{"formula": "NMe3 adsorbed on bare Rh(111)", "case": "coverage 1.01 per nm², intact", "xc": "rev-vdW-DF2", "shortest N-Rh bond length between adsorbate and surface [angstrom]": 2.23}